Calculated properties

r2SCAN+rVV10 run on Ag3InF6 in R3, #146 finished: formation energy = -1.8 eV per atom
r2SCAN run on MoNi12Zn3 in P4/mmm, #123 finished: density = 9.28 g/cm³, energy above competing phases = 12 meV/atom, cohesive energy = 4.22 eV/atom, states at Fermi level = 0.61 per eV per atom
r2SCAN run on Na2Ti2Ge2O in I4/mmm, #139, face: (0 0 1) finished: mean surface energy of the equilibrium shape = 0.57 J/m², share of the equilibrium shape on its main form of face = 55 %, flatness of the equilibrium shape = 2.93, elongation of the equilibrium shape = 1, sphericity of the equilibrium shape = 0.77, formation energy of a 5 nm particle = -0.933 eV per atom
r2SCAN run on Th2SnO5 in P4/nmm, #129 finished: bulk modulus = 80 GPa